Simulation summary

We ran r2SCAN, with independent particles on Y$_{5}$GeSi$_{2}$ (I4/mcm, #140) and found that its thin-film extinction coefficient (k) at λ = 365 nm is 1.83 and its film n at 365 nm is 2.44. When Rb2CrO3 (Cmce) is calculated with r2SCAN with the gap of HSE06, with independent particles, the thin-film extinction coefficient (k) at λ = 365 nm is 0.08 and the film n at 365 nm is 1.97. We ran r2SCAN with the gap of HSE06, with independent particles on Cr$_{2}$F$_{5}$ (C2/c, #15) and found that its thin-film extinction coefficient (k) at λ = 365 nm is 0.21 and its film n at 365 nm is 1.78. We ran r2SCAN+rVV10 with the gap of HSE06, with independent particles on wurtzite LiBr and found that its thin-film extinction coefficient (k) at λ = 365 nm is 0.00 and its film n at 365 nm is 1.74. When Zn$_{17}$Mg$_{2}$ (R$\bar{3}$m, #166) is calculated with r2SCAN, with independent particles, the thin-film extinction coefficient (k) at λ = 365 nm is 4.07 and the film n at 365 nm is 0.95. When GaTi$_{2}$Sb$_{3}$ (P$\bar{4}$m2, #115) is calculated with r2SCAN, with independent particles, the thin-film extinction coefficient (k) at λ = 365 nm is 3.39 and the film n at 365 nm is 3.41. When IrBiBa$_{2}$O$_{6}$ (R$\bar{3}$, #148) is calculated with r2SCAN with the gap of HSE06, with independent particles, the thin-film extinction coefficient (k) at λ = 365 nm is 0.26 and the film n at 365 nm is 2.95. We ran r2SCAN, with independent particles on FeMg$_{3}$Sc$_{4}$ (P4/mmm, #123) and found that its thin-film extinction coefficient (k) at λ = 365 nm is 2.36 and its film n at 365 nm is 1.67.